Compound	Symmetry	Case	Functional	Result	lab value
BaLi₂Se₂	P3̄m1	-	PBE0	calculated smallest direct gap 4.458 eV	-
Ga₂SiS	I4̄2d	ε_[100] = -1%, uniaxial	HSE06 hybrid DFT	calculated smallest direct gap 2.208 eV; energy relative to the unstrained cell 0.466 meV/atom; uniaxial stress, positive in tension -0.680 GPa	-
AlKSe₂	R3̄m	-	BEEF-vdW	calculated smallest direct gap 2.021 eV	-
BiBa₄Te₂Br	I4/mmm	using the Sr₄BiTe₂Br cell parameters	HSE06 hybrid DFT	calculated smallest direct gap 0.576 eV	-
Mg₂BaO₃	Immm	pressure: 4 GPa	DSH	calculated smallest direct gap 6.444 eV	-
chalcopyrite zinc germanium phosphide	I4̄2d	-	GW (G₀W₀@r2SCAN)	calculated smallest direct gap 2.005 eV	smallest direct gap 2.37 eV (chalcopyrite, 298 K)
ordered RbZnAs₀.₅Sb₀.₅	P6̄m2	using the K₂Zn₂AsSb cell parameters	HSE06 hybrid DFT	calculated smallest direct gap 0.465 eV	-
Cd3Se2Te	Pmm2	-	evGW@r2SCAN	calculated smallest direct gap 1.432 eV	-